Computed values

Cd2 Cl9 Cs3 Ge1 in P-3m1 was studied in r²SCAN+rVV10, where its principal EFG component Vzz at the Cd site equals 0.086 ×10²¹ V/m², its EFG asymmetry (Cd) equals 0.00, its principal EFG component Vzz at the Ge site equals 0.35 ×10²¹ V/m², its EFG asymmetry (Ge) equals 0.00, its absolute value of eQV_zz/h at the germanium nucleus equals 1.66 MHz and its highest-frequency Ge NQR line equals 0.277 MHz. BaZnGa3 in I-4m2 was studied in DFT-r2SCAN, where its elastic stiffness constant C11 equals 92.4 GPa, its elastic stiffness constant C12 equals 28.4 GPa, its elastic stiffness constant C13 equals 39.0 GPa, its elastic stiffness constant C33 equals 86.8 GPa, its elastic stiffness constant C44 equals 44.4 GPa and its elastic stiffness constant C66 equals 36.5 GPa.